Q: What does r²SCAN give for an interstitial H atom (H_i) in W4Mo4Re3Si22 [C2/m, No. 12]?
A: The ΔV on adding one H atom is 3.6 Å3.

Q: What does r²SCAN give for an interstitial H atom (H_i) in BeGa2SnAs4 [I-42m, No. 121]?
A: The ΔV on adding one H atom is 9.0 Å3 and the total magnetic moment of the cell with one extra H atom relative to the pristine cell is 0.00 μ_B.

Q: What does r2SCAN+rVV10 give for an interstitial H atom (H_i) in Be2GeSiAs4 [P2221, No. 17]?
A: The ΔV on adding one H atom is 4.4 Å3 and the total magnetic moment of the cell with one extra H atom relative to the pristine cell is 0.00 μ_B.

Q: What does r²SCAN give for an interstitial H atom (H_i) in NaTi2N3 [P-3m1, No. 164]?
A: The ΔV on adding one H atom is 2.0 Å3 and the total magnetic moment of the cell with one extra H atom relative to the pristine cell is 0.00 μ_B.